According to mTASK, KAsF6 (R-3, no. 148) (remark: doubtful: the cell may not be fully relaxed) has a calculated band-gap energy of 8.24 eV.

According to DFT (r2SCAN), In2Ge2O7 (Fd-3m, no. 227) has a ΔH_f of -1.84 eV atom⁻¹.